Q: What does HSE06 hybrid DFT give for the (Ca<sub>Y</sub> + Ca<sub>Y</sub>) complex in C-type yttria (charge -1, spin 1/2, on the Y site with 6 O at a mean 2.28 Å and the Y site with 6 O at a mean 2.28 Å, about C1 symmetry, nucleus: Y with 6 O at 2.25 to 2.29 Å, 2.29 Å from the atom with the most spin) (remark: this charge is never the stable one; the isotropic part lacks core polarization)?
A: The smallest-magnitude principal value of the ⁸⁹Y hyperfine tensor is 7.36 MHz, the ⁸⁹Y principal hyperfine coupling constant (intermediate in magnitude) is 7.72 MHz and the largest-magnitude principal value of the ⁸⁹Y hyperfine tensor is 7.99 MHz.